First-principles data

Q: What does TASK give for carbon in place of oxygen plus added hydrogen close to where amorphous Al2O3 meets the (001) surface of bixbyite-phase In2O3 (at a depth of 2.5 Å from interface 1 in bixbyite In2O3) (remark: one site in one model; one charge is only metastable; the passivant doesn't stay bonded at the defect; includes a wider rearrangement of the stack; its depth differs with its charge; the same calculation in HSE06 missed its lab check)?
A: The transition level above valence band of bixbyite In2O3 (+3/+2) is 2.93 eV.